Calculated properties

Al-substituting Zn at the [001] symmetric tilt Σ5 (310) grain boundary in CsCl-type RhAl, substituting on the most open Al site, one solute atom per 0.84 nm² / DFT (r2SCAN) (remark: not checked against measurements) / bulk-to-segregation-site energy difference for the solute, substitutional in bulk RhAl as reference (negative = exothermic segregation) 0.10 eV